First-principles data

formula, space group, method, result
SrGa2Al4, "Cmmm, no. 65", r²SCAN, N(EF) 0.39 per eV per atom
TaVMn2, Pmma, r²SCAN, occupation n_5d per Ta atom 4.1; centroid of the occupied Ta 5d PDOS (EF = 0) -2.96 eV; occupation n_3d per V atom 3.9; centroid of the occupied V 3d PDOS (EF = 0) -2.19 eV; occupation n_3d per Mn atom 5.9; centroid of the occupied Mn 3d PDOS (EF = 0) -2.31 eV
CaPdBi3, "Amm2, no. 38", r2SCAN+rVV10, heat of formation -0.43 eV atom⁻¹
Sr3NiAs2, Pnma, r2SCAN+rVV10, atomic volume 26.4 Å^3/atom
YZrPt6, "P4/mmm, no. 123", r²SCAN, bulk modulus B0 210 GPa
Ni7Pt3, "Pmm2, no. 25", r²SCAN, resistivity–mean free path product along the worst axis 10.1 ×10⁻¹⁶ Ω m²; spin polarization of the current 36 %
AuAsO4, "C2/c, no. 15", GW (G0W0 from r2SCAN), theoretical smallest direct gap 4.35 eV; quasiparticle residue at the top of the valence band 0.75; Z_CBM 0.77; theoretical SOC-corrected band gap 4.32 eV; theoretical smallest same-k valence-to-conduction gap with SOC 4.37 eV
PrCdGa, "P-62m, no. 189", r²SCAN, resistivity–mean free path product along the worst axis 190 ×10⁻¹⁶ Ω m²
Zn5Al3, R-3m, r²SCAN, "ħω_p (intraband, unscreened) 10.36 eV; smallest principal value of unscreened ħω_p 9.54 eV; lowest plasmon energy ħω_pl 13.94 eV; −ε′/ε″ (633 nm) 1.3; absorptance averaged over the solar spectrum in the opaque limit 13 %; luminous transmittance of a 10 nm thick film 13 %"
Ta3B2As, "P63/mmc, no. 194", r²SCAN, atomic volume 13.8 Å^3/atom
Y4CTe2Se, P2/m, r²SCAN, atomic volume 24.7 Å^3/atom
CsBi, "P21/c, no. 14", r2SCAN+rVV10 shifted to the HSE06 gap, "theoretical absorption edge offset above Eg 0.15 eV; E_onset (direct absorption, α = 10/μm) 1.58 eV; direct absorption coefficient at 589 nm 30 per μm; ideal solar cell efficiency for a 0.5 μm thick absorber with direct absorption only 21.0 %"
Y3Ga2Al, Pnma, r²SCAN, ⟨V_Bader⟩(Y) 18.7 Å^3; ⟨V_Bader⟩(Ga) 34.4 Å^3; ⟨V_Bader⟩(Al) 20.7 Å^3
MgNi2In2, P21/m, r²SCAN, plasma energy 4.59 eV; root mean square (RMS) electron velocity on the Fermi surface 5.04 ×10⁵ m/s; ρλ 12.4 ×10⁻¹⁶ Ω m²; minimum unscreened plasma frequency 3.93 eV; ħω_p (max) 4.93 eV; ρλ along the most favorable axis 10.7 ×10⁻¹⁶ Ω m²
CsMgPuSe3, "Cmcm, no. 63", r2SCAN+rVV10, absolute value of the spin moment μS at the Pu site (SOC included) 4.66 Bohr magnetons
orthorhombic CsPbBr3, -, HSE, theoretical energy gap 2.64 eV